We ran HSE06 hybrid DFT on the (100) surface of Mg2SnO4 (P4122) (ending in half a plane of O over half a plane of Mg, half a plane of O and MgSn, from the bulk band edges) and found that its conduction band minimum below the vacuum level is 2.76 eV.
We ran r2SCAN meta-GGA on the (011) orthorhombic Ag3NaO2 surface (Ibam) (outermost layer a half-occupied layer of Na, subsurface O, from the bulk band edges) and found that its conduction band minimum below the vacuum level is 3.05 eV.
We ran HSE06 hybrid DFT on the (001) tetragonal Ti2Pr2O5S2 surface (I4/mmm) (outermost layer S, subsurface Pr, from the bulk band edges) (remark: 4f levels left out) and found that its conduction band minimum below the vacuum level is 4.66 eV.
We ran r²SCAN+rVV10 on the (010) surface of C4H12CaO10 (P-1) (ending in H over H and H, from the bulk band edges) and found that its conduction band minimum below the vacuum level is 0.86 eV.
We ran r2SCAN meta-GGA on the (110) cubic Cu3Tb3Sb4 surface (I-43d) (outermost layer a half-occupied layer of Sb, subsurface TbCu, from the bulk band edges) (remark: 4f levels left out) and found that its conduction band minimum below the vacuum level is 4.36 eV.
We ran r2SCAN meta-GGA on the (001) surface of BaSr(O2)2 (C2/m) (ending in SrO2 over O, from the bulk band edges) and found that its conduction band minimum below the vacuum level is 0.14 eV.
We ran r²SCAN+rVV10 on the (100) tetragonal ordered Mg0.6Hg0.4Se surface (I-4m2) (outermost layer Mg3Hg2Se5, subsurface Mg3Hg2Se5, from the bulk band edges) and found that its conduction band minimum below the vacuum level is 4.85 eV.
We ran r²SCAN+rVV10 on the (101) monoclinic SnCa5Te6 surface (C2/m) (outermost layer Ca3SnTe4 (out of SnCa5Te6), subsurface SnCa5Te6, from the bulk band edges) and found that its conduction band minimum below the vacuum level is 2.89 eV.
We ran r2SCAN meta-GGA on the (001) L-Mg2NF surface (outermost layer Mg, subsurface NF, from the bulk band edges) and found that its conduction band minimum below the vacuum level is 1.37 eV.
When the (010) surface of AgNiF5 (C2/c) (ending in half a plane of F over 3 F, from the bulk band edges) is calculated with HSE06 hybrid DFT, the conduction band minimum below the vacuum level is 8.17 eV.
When the (130) orthorhombic ZnSr2AsP surface (Cmc21) (outermost layer Sr, subsurface Zn, from the bulk band edges) is calculated with r²SCAN+rVV10, the conduction band minimum below the vacuum level is 2.04 eV.
When the (10-14) surface of RbHoSe2 (R-3m) (ending in Se over RbHo, from the bulk band edges) is calculated with r²SCAN+rVV10 (remark: 4f levels left out), the conduction band minimum below the vacuum level is 2.51 eV.
We ran HSE06 hybrid DFT on the (001) monoclinic H6O2ZrF6 surface (C2/c) (outermost layer H, subsurface F (out of HF), a half-occupied layer of O, H (out of HF) and H, from the bulk band edges) and found that its conduction band minimum below the vacuum level is 2.12 eV.
We ran r2SCAN meta-GGA on the (210) cubic Na3OCl surface (Pm-3m) (outermost layer Na2O, subsurface NaCl, from the bulk band edges) and found that its conduction band minimum below the vacuum level is 1.37 eV.
We ran r2SCAN meta-GGA on the (100) cubic Ta2ZnN4 surface (Fd-3m) (outermost layer a half-occupied layer of Zn, subsurface 2 N, from the bulk band edges) and found that its conduction band minimum below the vacuum level is 4.82 eV.
When the (110) surface of La3Os2O10 (C2/m) (ending in half a plane of La over O and O, from the bulk band edges) is calculated with HSE06 hybrid DFT, the conduction band minimum below the vacuum level is 3.12 eV.
We ran r²SCAN+rVV10 on the (0001) trigonal GeAs4Te7 surface (P-3m1) (outermost layer Te, subsurface As, Te and Ge, from the bulk band edges) and found that its conduction band minimum below the vacuum level is 4.34 eV.
We ran HSE06 hybrid DFT on the (001) surface of Sr3CaCu4O8 (Pmmm) (ending in CuO over SrO, CuO and CaO, from the bulk band edges) and found that its conduction band minimum below the vacuum level is 4.16 eV.
We ran HSE06 hybrid DFT on the (01-15) surface of AuScO2 (R-3m) (ending in half a plane of Au over O, from the bulk band edges) and found that its conduction band minimum below the vacuum level is 2.17 eV.
When the (001) monoclinic VSrHTeO6 surface (P21/c) (outermost layer O, subsurface O and Sr, from the bulk band edges) is calculated with r2SCAN meta-GGA, the conduction band minimum below the vacuum level is 3.44 eV.
When the (100) surface of Gd5V2O12 (C2) (ending in 2 Gd over 4 O, from the bulk band edges) is calculated with HSE06 hybrid DFT, the conduction band minimum below the vacuum level is 1.19 eV.
We ran HSE06 hybrid DFT on the (001) tetragonal SnMg2SiP4 surface (I-4) (outermost layer a half-occupied layer of MgSn, subsurface 2 P, from the bulk band edges) and found that its conduction band minimum below the vacuum level is 3.67 eV.
When the (101) orthorhombic CuSmSrS3 surface (Pnma) (outermost layer Cu, subsurface a half-occupied layer of S and S, from the bulk band edges) is calculated with HSE06 hybrid DFT (remark: 4f levels left out), the conduction band minimum below the vacuum level is 4.16 eV.
We ran r²SCAN+rVV10 on the (011) surface of SrLaAgSeS2 (Cmcm) (ending in Ag over S, from the bulk band edges) and found that its conduction band minimum below the vacuum level is 3.93 eV.